Q: What does HSE06 give for Mg3SnSTe3 in Cm?
A: The energy at which optical absorption first reaches 10 per micrometre is 2.039 eV, the reflectance at 589 nm is 40.98 %, the RI at 589 nm is 4.431, the k at 589 nm is 0.732, the RI at 193 nm is 1.873 and the k at 193 nm is 2.118.

Task: estimate the HSE06 result for Zn<sub>3</sub>AsPO<sub>8</sub> in P1, no. 1.
Answer: energy at which optical absorption first reaches 10 per micrometre 6.028 eV, reflectance at 589 nm 7.305 %, RI at 589 nm 1.741, k at 589 nm 0.000, RI at 193 nm 2.025 and k at 193 nm 0.227

Q: What does SCAN+rVV10 give for magnesium tetraphosphide in P2<sub>1</sub>/c, no. 14?
A: The energy at which optical absorption first reaches 10 per micrometre is 2.557 eV, the reflectance at 589 nm is 31.29 %, the RI at 589 nm is 3.520, the k at 589 nm is 0.246, the RI at 193 nm is 2.266 and the k at 193 nm is 2.709.

Task: estimate the r²SCAN result for B<sub>2</sub>CSe in I-42d, no. 122.
Answer: energy at which optical absorption first reaches 10 per micrometre 4.187 eV, reflectance at 589 nm 25.19 %, RI at 589 nm 3.015, k at 589 nm 0.005, RI at 193 nm 3.569 and k at 193 nm 2.623

Task: estimate the optPBE-vdW result for ZrTi2Pd3GeSi2 in Cm.
Answer: energy at which optical absorption first reaches 10 per micrometre 1.457 eV, reflectance at 589 nm 60.01 %, RI at 589 nm 4.893, k at 589 nm 3.771, RI at 193 nm 1.210 and k at 193 nm 2.586

Task: estimate the HSE06 result for Sn2MgO3 in Pmn21.
Answer: energy at which optical absorption first reaches 10 per micrometre 2.515 eV, reflectance at 589 nm 19.64 %, RI at 589 nm 2.592, k at 589 nm 0.019, RI at 193 nm 1.563 and k at 193 nm 0.842

Task: estimate the TASK result for WSSe in Pnnm, no. 58.
Answer: energy at which optical absorption first reaches 10 per micrometre 2.134 eV, reflectance at 589 nm 37.48 %, RI at 589 nm 4.118, k at 589 nm 0.390, RI at 193 nm 2.525 and k at 193 nm 2.170

Task: estimate the HSE06 result for SnPbTi2O6 in I4mm.
Answer: energy at which optical absorption first reaches 10 per micrometre 3.697 eV, reflectance at 589 nm 15.94 %, RI at 589 nm 2.329, k at 589 nm 0.000, RI at 193 nm 2.715 and k at 193 nm 0.975

Q: What does HSE06 give for Cd2Al8As7PS2 in Pm?
A: The energy at which optical absorption first reaches 10 per micrometre is 3.604 eV, the reflectance at 589 nm is 24.04 %, the RI at 589 nm is 2.924, the k at 589 nm is 0.000, the RI at 193 nm is 1.928 and the k at 193 nm is 2.626.

Task: estimate the HSE12 result for Al2SeSTe in Cc.
Answer: energy at which optical absorption first reaches 10 per micrometre 3.949 eV, reflectance at 589 nm 17.14 %, RI at 589 nm 2.413, k at 589 nm 0.000, RI at 193 nm 2.767 and k at 193 nm 1.950

Q: What does MGGAC give for a germanium atom occupying a silicon lattice site in wurtzite silicon carbide (1-in-24 replacement)?
A: The energy at which optical absorption first reaches 10 per micrometre is 5.729 eV, the reflectance at 589 nm is 18.57 %, the RI at 589 nm is 2.514, the k at 589 nm is 0.000, the RI at 193 nm is 3.757 and the k at 193 nm is 0.618.

Q: What does r²SCAN give for the potassium silver hydride K<sub>3</sub>AgH<sub>4</sub> in Imm2, no. 44?
A: The energy at which optical absorption first reaches 10 per micrometre is 3.220 eV, the reflectance at 589 nm is 12.10 %, the RI at 589 nm is 2.067, the k at 589 nm is 0.000, the RI at 193 nm is 1.356 and the k at 193 nm is 0.950.